Crystal	Symmetry	Case	Theory	Remark	Result
Co$_2$Pd$_3$Pt$_4$	C2/m, monoclinic	-	optPBE-vdW	-	DOS near E$_F$ (about ±0.2 eV) 1.105 states/eV per atom; spin polarization near E$_F$ -40.80 %; largest on-site spin moment 1.979 μ_B
CuAl	Cmcm, orthorhombic	-	DFT (LDA)	-	DOS near E$_F$ (about ±0.2 eV) 0.257 states/eV per atom; average electron speed at the Fermi level 10.62 10⁵ m/s
Pt$_2$CuAl$_4$	C2/m, monoclinic	-	DFT-r2SCAN	-	DOS near E$_F$ (about ±0.2 eV) 0.280 states/eV per atom; G$_{VRH}$ 52.17 GPa; aggregate Young's modulus Y (VRH) 139.7 GPa; Hill-averaged Poisson ratio 0.339; longitudinal wave velocity of the polycrystalline aggregate 4.809 km/s; v$_t$ (polycrystal) 2.376 km/s
gallium(II) sulfide	P6$_3$/mmc, hexagonal	initialized in the NiAs-type phase	DFT (LDA)	doubtful	DOS near E$_F$ (about ±0.2 eV) 0.294 states/eV per atom
TiSe3	Cmcm	+2.4% biaxial strain in the (010) plane	GFN1-xTB (tight binding)	-	DOS near E$_F$ (about ±0.2 eV) 0.200 states/eV per atom; ΔE vs. the undeformed cell 8.151 meV atom⁻¹; direction-averaged in-plane stress σ$_{ip}$ (positive for tension) 2.997 GPa
1T-palladium diselenide	-	uniaxial strain ε = -1% along [1$\bar{1}$00]	DFT-HSE06	-	DOS near E$_F$ (about ±0.2 eV) 0.290 states/eV per atom; average electron speed at the Fermi level 4.831 10⁵ m/s; ΔE vs. the undeformed cell 0.527 meV atom⁻¹; uniaxial stress σ (positive in tension) -0.951 GPa
delafossite PdCoO$_2$	-	[1$\bar{1}$00], [0001] shear strain component = +3.6%	DFT (LDA)	-	DOS near E$_F$ (about ±0.2 eV) 0.213 states/eV per atom; average electron speed at the Fermi level 4.147 10⁵ m/s
Pd$_4$Cu$_3$Ge	I4/mmm, tetragonal	under biaxial strain of +1.2% in the (001) plane	r²SCAN-L	-	DOS near E$_F$ (about ±0.2 eV) 0.322 states/eV per atom
Zn$_2$SnSiBi$_4$	I$\bar{4}$, tetragonal	-	DFT-r2SCAN	-	DOS near E$_F$ (about ±0.2 eV) 0.041 states/eV per atom
TaNb2C3	Immm	at 3 GPa	DFT-r2SCAN	-	DOS near E$_F$ (about ±0.2 eV) 0.317 states/eV per atom
Ni2Co4Al3	P-3m1	on the lattice of Ti2Co4Al3	HSEsol	-	DOS near E$_F$ (about ±0.2 eV) 0.363 states/eV per atom; spin polarization near E$_F$ -29.01 %; largest on-site spin moment 1.812 μ_B
YCoIn$_5$	P4/mmm, tetragonal	uniaxial strain ε = +1.6% along [001]	SCAN	-	DOS near E$_F$ (about ±0.2 eV) 0.332 states/eV per atom
Ag2Cu5	R-3m	-	BEEF-vdW	-	DOS near E$_F$ (about ±0.2 eV) 0.281 states/eV per atom
MnIrO$_4$	P2/m, monoclinic	under biaxial strain of +1% in the (100) plane	DFT (LDA)	-	DOS near E$_F$ (about ±0.2 eV) 0.489 states/eV per atom; spin polarization near E$_F$ 30.60 %; largest on-site spin moment 2.709 μ_B
MoCoSi	P4/nmm	-	DFT-PBEsol	-	DOS near E$_F$ (about ±0.2 eV) 0.678 states/eV per atom; G$_{VRH}$ 123.5 GPa; aggregate Young's modulus Y (VRH) 319.3 GPa; total energy with respect to the Pnma structure 83.74 meV atom⁻¹; Hill-averaged Poisson ratio 0.292; longitudinal wave velocity of the polycrystalline aggregate 7.182 km/s
W3Mo3Pt2	P-4m2	+2.4% biaxial strain in the (001) plane, other dimensions held	optPBE-vdW	-	DOS near E$_F$ (about ±0.2 eV) 0.908 states/eV per atom; ΔE vs. the undeformed cell 30.98 meV atom⁻¹; direction-averaged in-plane stress σ$_{ip}$ (positive for tension) 12.52 GPa